compound  case  theory  remark  activation energy of the vacancy hop relative to Ru's own (barrier difference less binding) [eV]
W on Ru's site in amorphous Ru50Ti50  mean over sites  r2SCAN  this method missed its lab check; a learned potential made the glass; sites were chosen for an easy hop of the host's atom  0.10
Ru-site Li in amorphous Ru₅₀Zr₅₀  avg. over sites  RPBE on r2SCAN geometries  the same calculation in r2SCAN missed its lab check; a learned potential made the glass; some hops end in hardly any well; sites were chosen for an easy hop of the host's atom  -0.32